Computed values

* MgPd2Si2 [Fmmm]: DFT (r2SCAN) L* (CIELAB colour) 84, CIE 1976 a* coordinate -4, b* coordinate in CIELAB colour space 8, colour coordinate C* (CIELAB) 9
* SrCu(HF2)F4 [P-1]: DFT (r2SCAN) conduction-band effective mass at 14° from [1−10] 4.3 m0, conduction-band effective mass at 13° from [10−1] 9.6 m0
* PbAsO2Cl [P2_12_12_1]: r2SCAN shifted to the HSE06 gap + spin-orbit coupling zero-frequency electronic refractive index 2.10, optical permittivity ε_opt 4.42, refractive index n (λ = 589 nm) 2.18, birefringence in the long-wavelength limit 0.037, refractive-index anisotropy at 589 nm 0.040, constringence 19
* Mg5Ni6In [Cmmm]: DFT (r2SCAN) nearest-neighbour Mg–Ni distance 2.61 Å, nearest-neighbour Ni–In distance 2.64 Å
* Hf3TaRh2 [P4/mmm]: DFT (r2SCAN) bulk elastic modulus 176 GPa
* Ca2RhCu3 [R-3m]: DFT (r2SCAN) L* (CIELAB colour) 83, CIE 1976 a* coordinate 0.00, b* coordinate in CIELAB colour space 3, colour coordinate C* (CIELAB) 3
* Ba5SiSb2 [Pnma]: r2SCAN+rVV10 electron occupation of the 5p subshell per antimony atom 5.0, barycentre of the filled part of the Sb 5p band referenced to the valence band edge E_v -1.17 eV
* Ag3VSe3S [R3m]: hybrid DFT (HSE06) theoretical E_g^dir 1.85 eV, bandgap calculated with spin–orbit coupling (SOC) 1.53 eV